{"compound": "In3Ga2P2Bi3", "space_group": "R3m", "system": "on the lattice of In3Ga2P2Sb3", "method": "hybrid DFT (HSE06)", "average DOS within approximately ±0.2 eV of the Fermi level [states/eV per atom]": 0.088}